DFT results

With r²SCAN+U, we obtain for monoclinic Sr2Ni(SeO3)2Cl2 (P2_1/c, #14) a bulk modulus of 60 GPa.
Calculations on tetragonal Rb3YF6 (I4/mmm, #139) with r2SCAN meta-GGA yield a nearest neighbours (Y–F) of 2.15 Å and a nearest neighbours (Rb–F) of 2.60 Å.
With r2SCAN meta-GGA, we obtain for monoclinic Ni7Pd3 (C2/m, #12) a mean Bader charge (Ni) of 0.15 e and a mean Bader charge (Pd) of -0.36 e.
Calculations on TaV (Cmcm) with r2SCAN meta-GGA yield a mean interband ε2 from 800 to 2500 nm of 46.